DFT results

DFT-r2SCAN predicts that Ta solute at the Σ13 (431)/[-111] symmetrical tilt grain boundary of fcc Cu (solute coverage of one atom per 0.98 nm²) (remark: only its sign was checked against measurements) has a Rice-Wang change in the work of separation per solute atom (negative if embrittling) (solute left where the cleavage finds it) of 1.14 eV and a change in the work of separation per area (solute left where the cleavage finds it) of 0.19 J/m². DFT-PBEsol gives the Sc-decorated bcc Mo Σ3(110) twist GB (solute coverage of one atom per 0.84 nm²) (remark: only its sign in r2SCAN was checked against measurements) a Rice-Wang change in the work of separation per solute atom (negative if embrittling) (solute at its most stable site on either fracture surface) of -1.22 eV.